DFT results

tetragonal silicon(IV) oxide (No. 122), +1% uniaxial strain parallel to [110] / r²SCAN+D3(BJ) / lowest zone-center optical phonon frequency (negative if imaginary) 148.8 cm⁻¹ / one-third of the trace of the high-frequency dielectric tensor 2.172 / n∞ (orientational average) 1.474; vs lab value: unstrained SiO2 (amorphous): electronic permittivity 2.13 (293 K, square of refractive index); unstrained SiO2 (amorphous, fused silica): refractive index 1.484 (at 313.2 nm)
tetragonal YLi5F8 (No. 119) / SevenNet-l3i5 (machine-learned potential) / lowest zone-center optical phonon frequency (negative if imaginary) 55.13 cm⁻¹
CuGaSTe (I212121) / PET-MAD-S 1.6 (machine-learned potential) / lowest zone-center optical phonon frequency (negative if imaginary) 59.57 cm⁻¹
orthorhombic LaLu3O6 (No. 31), +1% isotropic strain within the (100) plane / r²SCAN / lowest zone-center optical phonon frequency (negative if imaginary) 46.42 cm⁻¹ / one-third of the trace of the high-frequency dielectric tensor 4.551 / n∞ (orientational average) 2.133